DFT results

CoMoP4 (P21212)
functional: r2SCAN+rVV10
density: 5.44 g/cm^3
cohesive energy: 4.55 eV atom⁻¹
density of states at the Fermi level: 0.326 per eV per atom

WHf3N6 (Pcca)
functional: r2SCAN
density: 10.83 g/cm^3
decomposition energy ΔEd (compound minus competing phases): 21 meV/atom
cohesive energy: 7.04 eV atom⁻¹

Ni9Ge (P4/mmm)
functional: r2SCAN
density: 9.19 g/cm^3
decomposition energy ΔEd (compound minus competing phases): 136 meV/atom
cohesive energy: 4.54 eV atom⁻¹
density of states at the Fermi level: 0.97 per eV per atom

TaZr2BC2 (Cmcm)
functional: r2SCAN
density: 8.78 g/cm^3
cohesive energy: 7.70 eV atom⁻¹
density of states at the Fermi level: 0.274 per eV per atom

GeTeSe (Cc)
functional: r2SCAN+rVV10
density: 5.04 g/cm^3
decomposition energy ΔEd (compound minus competing phases): 22 meV/atom
cohesive energy: 3.24 eV atom⁻¹
experiment: GeTeSe (α): density = 5.6 g/cm³

BeCu2O4 (I41/amd)
functional: r2SCAN
density: 5.00 g/cm^3
cohesive energy: 4.44 eV atom⁻¹

FeMn3Ta2 (P63/mmc)
functional: r2SCAN
density: 11.87 g/cm^3
cohesive energy: 5.13 eV atom⁻¹
density of states at the Fermi level: 0.723 per eV per atom

Ga2BiO5 (Pmc21)
functional: r2SCAN+rVV10
density: 7.76 g/cm^3
decomposition energy ΔEd (compound minus competing phases): 64 meV/atom
cohesive energy: 4.58 eV atom⁻¹
density of states at the Fermi level: 0.04 per eV per atom

Hg2Se (C2/c)
functional: r2SCAN+rVV10
density: 9.77 g/cm^3
decomposition energy ΔEd (compound minus competing phases): 45 meV/atom
cohesive energy: 1.50 eV atom⁻¹
density of states at the Fermi level: 0.07 per eV per atom

CuFe2Ge (P63/mcm)
functional: r2SCAN
density: 8.32 g/cm^3
decomposition energy ΔEd (compound minus competing phases): 54 meV/atom
cohesive energy: 4.27 eV atom⁻¹
density of states at the Fermi level: 0.49 per eV per atom

MoSe (C2/m)
functional: r2SCAN+rVV10
density: 7.27 g/cm^3
decomposition energy ΔEd (compound minus competing phases): 58 meV/atom
cohesive energy: 4.86 eV atom⁻¹
density of states at the Fermi level: 0.07 per eV per atom

RuSiO4 (P21)
functional: r2SCAN
density: 4.75 g/cm^3
decomposition energy ΔEd (compound minus competing phases): 72 meV/atom
cohesive energy: 5.76 eV atom⁻¹
density of states at the Fermi level: 0.12 per eV per atom

Si3As2Se3 (P-1)
functional: r2SCAN+rVV10
density: 3.89 g/cm^3
cohesive energy: 3.83 eV atom⁻¹

ZnMn3La4Si4B12 (C222)
functional: r2SCAN
density: 5.22 g/cm^3
cohesive energy: 5.59 eV atom⁻¹
density of states at the Fermi level: 0.25 per eV per atom

ReSr2NaO6 (P21/c)
functional: r2SCAN
density: 5.92 g/cm^3
cohesive energy: 5.45 eV atom⁻¹

MgRu2O5 (P-1)
functional: r2SCAN
density: 5.91 g/cm^3
decomposition energy ΔEd (compound minus competing phases): 98 meV/atom
cohesive energy: 5.10 eV atom⁻¹

Co4Ge (I4/m)
functional: r2SCAN
density: 8.99 g/cm^3
decomposition energy ΔEd (compound minus competing phases): 81 meV/atom
cohesive energy: 4.52 eV atom⁻¹
density of states at the Fermi level: 0.77 per eV per atom

ilmenite MnCoO3
functional: r2SCAN+U
density: 5.55 g/cm^3
decomposition energy ΔEd (compound minus competing phases): -7 meV/atom

SnPtS2 (Pc)
functional: r2SCAN+rVV10
density: 7.47 g/cm^3
decomposition energy ΔEd (compound minus competing phases): 45 meV/atom
cohesive energy: 4.48 eV atom⁻¹

TiMoCo2Ge2 (I-42d)
functional: r2SCAN+rVV10
density: 7.83 g/cm^3
decomposition energy ΔEd (compound minus competing phases): -31 meV/atom
cohesive energy: 5.28 eV atom⁻¹

PbNaCs4NS3 (P1)
functional: r2SCAN
density: 3.98 g/cm^3
decomposition energy ΔEd (compound minus competing phases): 51 meV/atom
cohesive energy: 3.02 eV atom⁻¹

LaRhS3 (Pnma)
functional: r2SCAN+rVV10
density: 5.80 g/cm^3
decomposition energy ΔEd (compound minus competing phases): 2 meV/atom
cohesive energy: 5.45 eV atom⁻¹

CrBi3As (P1)
functional: r2SCAN+rVV10
density: 8.98 g/cm^3
decomposition energy ΔEd (compound minus competing phases): 61 meV/atom
cohesive energy: 2.99 eV atom⁻¹
density of states at the Fermi level: 0.19 per eV per atom

CuNb5B3 (P4/mbm)
functional: r2SCAN
density: 7.97 g/cm^3
decomposition energy ΔEd (compound minus competing phases): 46 meV/atom
cohesive energy: 6.62 eV atom⁻¹
density of states at the Fermi level: 0.45 per eV per atom